| compound | symmetry | system | method | remark | theoretical band gap [eV] |
|---|---|---|---|---|---|
| LaY3N4 | Cmmm | (001) plane strained biaxially by +2%, remaining dimensions unchanged | WC | doubtful: the gap is so narrow that the bands may be crossed or inverted | 0.12 |